Q: What does WC give for orthorhombic N2 Nb1 V1 [Pmm2, No. 25] (remark: doubtful: it includes the strain energy of another functional's geometry)?
A: The formation enthalpy is -1.26 eV/atom.

Task: estimate the r2SCAN meta-GGA result for InAsSSe3 [P1].
Answer: lowest zone-center optical phonon frequency (negative if imaginary) 45.78 1/cm